MgCd4S3Se2 (R3m), (11-20) surface, 4.2 Å film / r²SCAN / IP 6.2 eV
Sr2AgO2Br (R-3m), (11-20) surface, 8.0 Å film / r2SCAN+D3(BJ) / IP 4.0 eV
Ga2BP3(010) (Cm), d_slab = 10.9 Å / PBEsol / IP 5.2 eV
Cs2AuCdO(010) (P21/m), d_slab = 4.9 Å / r2SCAN+D3(BJ) / IP 2.8 eV
K2TlCl3(001) (Immm), d_slab = 20.0 Å / r²SCAN / IP 5.2 eV
wurtzite CdO(11-20), d_slab = 3.6 Å / r²SCAN / IP 6.2 eV
ordered Cd0.25Zn0.75S(010) (Cm), d_slab = 7.7 Å / HSE06 / IP 6.8 eV
Ba2SbSnP(100) (P21/m), d_slab = 14.7 Å / r²SCAN / IP 2.9 eV
Si3Ge2Sn(010) (Cm), H-terminated 8.0 Å slab / BLYP / IP 4.4 eV
BeCu2I4(101) (I-42m), d_slab = 5.3 Å / WC / IP 5.4 eV
LiSrP(11-20) (P-6m2), d_slab = 6.4 Å / r²SCAN / IP 3.3 eV
SrO2(100) (Immm), d_slab = 18.9 Å / HISS / IP 4.9 eV